Computed values

crystal & space group & system & method & formation energy with Fermi level in mid gap [eV] \\
\hline
monoclinic palladium sulfate (PdSO4) & C2/c, monoclinic & N at the O position, 8f position, fractional coordinates 0.17, 0.06, 0.79, synthesis conditions most favouring the defect & r²SCAN with HSE06 band edges & 3.27 \\
orthorhombic Cd3SeS2 & Fdd2, orthorhombic & antisite Se on the S sublattice, Wyckoff site 8a, (x, y, z) = (0, 0, 0.13), atomic chemical potentials minimizing the defect formation energy & r²SCAN+rVV10 with HSE06 band edges & 0.03 \\